DFT (LDA) run on Pca2₁ HfO2 with 12.5% Sc on cation sites and 6.25% F on anion sites, zero stress, single Hf28Sc4O60F4 SQS, single domain, axis 1 ∥ long axis, axis 3 ∥ P (fluorite reference) (remark: not checked against measurements) finished: piezoelectric stress coefficient e33 = -1.24 C/m2, piezoelectric stress coefficient e31 = -1.17 C/m2, piezoelectric stress coefficient e32 = -1.29 C/m2, piezoelectric stress coefficient e15 = -0.19 C/m2, piezoelectric stress coefficient e24 = 0.58 C/m2
transition-state theory on RPBE//r²SCAN+rVV10 run on β-Si3N4(0001) with 6.0 NH2 and 6.0 NH per nm², reaction N-SiH2I* + H → N-SiH2* + HI (ligand's removal by a hydrogen atom; following N-H* + SiH2I2 → N-SiH2I* + HI; the grafted Si is bonded to one NH of the surface), 1.50 nm² cell (remark: not checked against measurements; the products lie above the transition state; the saddle may be that of another motion) finished: log10 of the number of barrier crossings per second per free site from the gas at 1 Torr and 100 °C = 5.3, log10 of the number of barrier crossings per second per free site from the gas at 1 Torr and 200 °C = 5.5, log10 of the number of barrier crossings per second per free site from the gas at 1 Torr and 300 °C = 5.6
RPBE on rescaled r²SCAN geometries run on rhodium silicide (space group P2_13, cubic), freestanding nanowire (growth direction [100], diameter 0.84 nm), 20-atom Rh10Si10 repeat unit finished: density of states at the Fermi level = 0.449 states/(eV atom)
r²SCAN+rVV10//rev-vdW-DF2 run on the reaction Al(N(CH3)2)Cl2* → Al(N(CH3)2)Cl* + Cl* on Al-terminated γ-TiAl(110) (remark: the same calculation in rev-vdW-DF2 missed its lab check; the slab's lower magnetic state isn't used) finished: forward barrier E_a,fwd, referenced to the adsorbed reactant = 0.32 eV, transition-state energy referenced to the vapor-phase reactant = -2.29 eV
transition-state theory on CCSD(T)//PBE0-D3(BJ) run on gas-phase reaction ZnH(NEtMe) → Zn + HNEtMe (remark: not checked against measurements) finished: common logarithm of the unimolecular rate coefficient in the high-pressure limit (s⁻¹), 200 °C = -12.7, common logarithm of the unimolecular rate coefficient in the high-pressure limit (s⁻¹), 300 °C = -8.1, common logarithm of the unimolecular rate coefficient in the high-pressure limit (s⁻¹), 400 °C = -4.9
DFT-HSE06 run on gallium(III) nitride, Fe at the Ga position complexed with a vacant N site, charge +1, spin 5/2, about Cs symmetry, nucleus: Ga with 3 N at 1.93 to 1.94 Å, 3.21 Å from the atom with the most spin, mean of 2 alike (remark: the isotropic part lacks core polarization) finished: smallest-magnitude principal value of the ⁶⁹Ga hyperfine tensor = 17.8 MHz, gallium-69 hyperfine parameter along the principal axis of second-strongest coupling = 18.2 MHz, ⁶⁹Ga A-tensor eigenvalue of largest magnitude = 24.3 MHz
DFT-HSE06 run on B-Ta2O5 (space group C2/c), interstitial Cr (remark: a lower state may be missing; this method missed its lab check on levels) finished: emission linewidth at room temperature for electron capture by the +4 charge state = 0.77 eV
r²SCAN+rVV10 run on free-standing rock-salt (Fm-3m) MgO(100) slab with 8 cation layers, pristine surfaces, ε_biaxial = -2% (remark: not checked against measurements) finished: average bond length in cation layer 1 from the surface (averaged over both surfaces) = 2.061 Å, average bond length in cation layer 2 from the surface (averaged over both surfaces) = 2.074 Å, average bond length in cation layer 3 from the surface (averaged over both surfaces) = 2.071 Å, average bond length in cation layer 4 from the surface (averaged over both surfaces) = 2.071 Å
DLPNO-CCSD(T)/CBS//B3LYP-D4 plus ωB97M-V/SMD solvation run on the aqueous cleavage of the Si-N bond of Si(NH2)2F-NHSiH3 (a cluster model of silicon nitride) by water, 3 further explicit waters, in pure water, associative path (remark: this method missed its lab check; the change with temperature is unreliable; ωB97M-V's Si-N barriers are far below those from measured etch rates) finished: log10(k_Eyring/s⁻¹) per bond at 80 °C in pure water = 0.1, log10(k_Eyring/s⁻¹) per bond at 160 °C in pure water = 0.4
DFT-PBEsol run on VSi2 in the amorphous state, melt-quench model (remark: not fully relaxed; a learned potential made the glass) finished: representative V-to-nearest-V distance = 2.73 Å, typical distance from V to its nearest Si neighbor = 2.41 Å, representative Si-to-nearest-Si distance = 2.41 Å
RPBE on rescaled PBEsol geometries run on tantalum metal (space group Im-3m, cubic), (4 3 -1) face, vicinal to (110), no surface reconstruction (remark: not checked against measurements) finished: E_surf = 2.42 J/m2
r²SCAN+rVV10//rev-vdW-DF2 run on RhCl3 + B → RhCl2 + BCl reaction with all species adsorbed on Rh(111) (remark: the same calculation in rev-vdW-DF2 missed its lab check; the slab's lower magnetic state isn't used) finished: activation energy relative to the separately adsorbed reactants = 0.48 eV
rev-vdW-DF2//r²SCAN+rVV10 run on clean (110) facet of W, reaction [C5H4N]* + Ru(tmm)(CO)3 → [C5H4N]Ru(tmm)(CO)2* + CO (Ru(tmm)(CO)3 = tricarbonyl(trimethylenemethane)ruthenium) at a full inhibitor layer of pyridine (bound by pyridine → C5H4N* + ½ H2; 4.7 per nm²), less one molecule per cell,, supercell area of 1.48 nm² (remark: not checked against measurements; a structure isn't fully relaxed; from a constrained structure, not a true saddle; the true top may be higher) finished: TS energy relative to separated reactants = 0.71 eV, energy barrier with respect to the adsorbed state = 1.39 eV
ωB97M-V/C-PCM//B3LYP-D4 run on wet-chemical oxidation by aqueous HO2⁻ of the Ge-H bond in GeH(GeH3)F-H (cluster model for germanium), 3 more waters included explicitly, 1 mol dm⁻³ etchant, oxidation proceeds stepwise (remark: this method missed its lab check; probably too high, as this functional overestimates saddles with a long O-O bond; ωB97M-V's barriers for Ge and SiGe are far above those from measured etch rates) finished: overall free-energy barrier ΔG‡ (25 °C, largest climb from the reactants or any earlier minimum) = 119.8 kJ mol⁻¹, lg(k/s⁻¹) per bond from Eyring theory at 25 °C and c(etchant) = 1 mol/L = -8.2
RPBE run on Ni substituting for Al at the asymmetric 52.2° grain boundary (3 -4 0)/(2 -11 10) (Σ75) in CsCl-type NiAl, lowest arrangement found, 6.5 antisite atoms per nm² (remark: not checked against measurements; a lower structure may exist; may depend on the cell's size) finished: mean energy change per antisite atom on segregation from a substitutional site in bulk NiAl (negative if bound) = -0.42 eV
RPBE at r²SCAN's lattice run on hafnium dioxide (space group Pca2_1, orthorhombic), Al at the Hf position complexed with Si at the Hf position, charge -3, C1 symmetry, local vibrational mode: the highest of 2, mainly a stretch of O-Si (remark: its lab check passed, but had no case like this) finished: ν_harm = 814 cm⁻¹
HSE06 ΔSCF on r²SCAN+rVV10 geometries run on α-cristobalite SiO2(101) with 4.9 single silanols per nm², surface O atom (bonded to H and Si, and to Hf of the adsorbate; level with the adsorbate-free surface's top heavy atom) beside the adsorbed product of the step O-HfCl3* + N2H4 → O-HfCl2(NHNH2)* + HCl (earlier: HfCl4 binds at O-H and loses Cl as HCl), coverage 0.61 per nm² (remark: its lab check passed, but had no case like this; the product may have lower forms) finished: O 1s core ionization energy (relative to the vacuum level of the surface with no adsorbate, calibrated using one experimental peak) = 539.39 eV, O 1s core-level shift with respect to the substrate line = 1.44 eV
LDA on r²SCAN+rVV10 geometries run on a free-standing (-111) film of 5 cation layers cut from monoclinic (P21/c) ZrO2, with 2 H2O taken up on each face per 44 Å² cell (remark: not checked against measurements) finished: relative energy (references: bulk monoclinic P21/c and free H2O, 0 K) = 32.1 meV per cation
DFT-r2SCAN run on indium zinc oxide (amorphous, 1 In per 5 Zn), O atom (bonded to 1 In and 3 Zn; 3.64 Å from the defect) at an O vacancy (charge +2; the missing O was bonded to 2 In and 2 Zn; nearest metals In at 1.8 Å, Zn at 2.2 Å, Zn at 2.5 Å, In at 2.9 Å and Zn at 3.2 Å) (remark: such values missed their lab check; a learned potential made the glass) finished: C_Q(¹⁷O) = 2.68 MHz, quadrupolar asymmetry parameter η_Q = 0.55
RPBE on rescaled r²SCAN geometries run on MoSi2 (space group I4/mmm), free-standing 1.81 nm thick (110) film, 8 atomic layers, 300 K, current along [1-1-1] (remark: not checked against measurements) finished: width-normalised ballistic conductance for a chemical potential shift of -0.2 eV = 5.71 G₀/nm, width-normalised ballistic conductance for a chemical potential shift of -0.1 eV = 4.77 G₀/nm, width-normalised ballistic conductance for a chemical potential shift of +0.1 eV = 7.12 G₀/nm, width-normalised ballistic conductance for a chemical potential shift of +0.2 eV = 6.99 G₀/nm
HSE06 on r²SCAN geometries run on indium gallium oxide (amorphous, 1 In per 2 Ga), H atom (neighbours Ga at 1.66 Å (which has 3 O), In at 1.97 Å (5 O); nearest O at 2.61 and 2.69 Å) at an O vacancy holding one H (charge +1; as H on metal; the missing O was bonded to 2 In and 1 Ga; nearest metals Ga at 1.9 Å, In at 2.2 Å, In at 2.4 Å, Ga at 3.0 Å and Ga at 3.4 Å) (remark: such values missed their lab check, which had only other elements; a learned potential made the glass) finished: ²H QCC (C_Q) = 0.071 MHz, quadrupolar asymmetry parameter η_Q = 0.27
ωB97M-V//ωB97X-D3(BJ) run on dissociation of gaseous HfF3(NH2)⁻ into HfF3 and NH2⁻ (remark: not checked against measurements) finished: fragmentation energy at 0 K = 4.04 eV
r²SCAN+rVV10 run on SiMe3(OEt) adsorbed on Si(100)-(2×1), with one OH and one H on each dimer, and every OH on the same side of the row, molecular adsorbate, areal density 0.85 nm⁻² finished: shortest O-H···O hydrogen bond length, from surface H to acceptor O = 1.76 Å, largest Si-O bond length change upon adsorption = 0.037 Å, largest C-O bond length change upon adsorption = 0.023 Å, largest Si-C bond length change upon adsorption = -0.016 Å
CCSD(T)//ωB97X-D3(BJ) run on gaseous Co(SiH3)(CO)2, name: dicarbonyl(silyl)cobalt (remark: not checked against measurements; a ground state's spin is unsure) finished: vertical ionisation energy (VIE) = 8.26 eV, vertical electron affinity (VEA) = 1.37 eV